Computed values

formula & case & method & remark & result \\
\hline
thermal ALD of NiSi on Ni/Si-terminated NiSi(010) (axes b < a < c) from Ni(acac)2, then SiH4, then H2 & doses: 10 Pa for 2 s then 100 Pa for 10 s then 100 Pa for 10 s, with 5 s purges, acac: acetylacetonate & a mean-field microkinetic model on optB88-vdW//rev-vdW-DF2 (worse than guessing on published processes) & this model missed its lab check; the precursor already loosens a ligand as it lands; the model has no sink for the precursor's carbon, so any that stays limits growth; saturation is unsure, as dense layers rebuild the surface; no growth of NiSi, with solid SiO2 favoured; that may be false, as this functional puts deposition too far uphill & net growth per cycle (GPC) of Ni at 100 °C 0.0093 atoms/nm²; net growth per cycle (GPC) of Si at 100 °C 0.019 atoms/nm²; net growth per cycle (GPC) of Ni at 300 °C 0.00 atoms/nm²; net growth per cycle (GPC) of Si at 300 °C 0.00 atoms/nm²; net growth per cycle (GPC) of Ni at 400 °C 0.0052 atoms/nm²; net growth per cycle (GPC) of Si at 400 °C 0.010 atoms/nm² \\
Ni growth on Ni(111) by thermal ALD with alternating pulses of Ni(acac)2 and N2O & doses: 10 Pa for 2 s then 100 Pa for 10 s, with 5 s purges, acac: acetylacetonate & a mean-field microkinetic model on optB88-vdW//rev-vdW-DF2 (worse than guessing on published processes) & this model missed its lab check; the model has no sink for the precursor's carbon, so any that stays limits growth; self-limited growth & net growth per cycle (GPC) of Ni at 300 °C 1.8 atoms/nm²; net growth per cycle (GPC) of Ni at 400 °C 2.8 atoms/nm² \\